DFT results

Task: estimate the r2SCAN+rVV10 result for SnZr₃STe₇ in P3m1 (-3.6% biaxial strain in the (0001) plane).
Answer: lattice parameter a 3.834 angstrom, cell parameter along the c axis 27.32 angstrom, crystallographic density D_x 6.292 g cm⁻³, mean NN distance 2.832 angstrom, minimum first-shell distance around Sn 2.889 angstrom and largest Sn–ligand distance in the first coordination shell 2.889 angstrom

Q: What does PET-MAD-S 1.6 (machine-learned potential) give for Pb2HgS3 in Cmcm?
A: The ΔH_f is -0.49 eV/atom.

Task: estimate the MACE-MPA-0 (machine-learned potential) result for ordered Rb₀.₅K₀.₅PbSb in P4mm.
Answer: average volume per atom 40.8 Å³/atom

Q: What does PET-OMat-S (machine-learned potential) give for TaAgCo₄ in F-43m?
A: The ΔH_f is -0.01 eV/atom.